## Pr2WC2 (space group P42/mnm)
r2SCAN results
remark: 4f moments left out
net magnetic moment μ: 0.00 μB/atom

## Fe1 K2 Li3 O4 (space group P2_1/c)
r2SCAN+U results
ΔE_f: -1.87 eV/atom

## C2 Nb1 Zr2 (space group C2/m)
r2SCAN results
elongation ratio of the Wulff shape: 1.08
flatness of the minimum-surface-energy crystal shape: 1.06
surface area fraction of the dominant form on the equilibrium crystal shape: 27 %
weighted surface energy γ̄ (Wulff shape): 2.06 J m⁻²
5 nm particle formation energy: -0.493 eV/atom
sphericity (Wulff construction): 0.88

## V2FeSi (space group Ama2), (011) surface
r2SCAN results
E_surf: 2.42 J m⁻²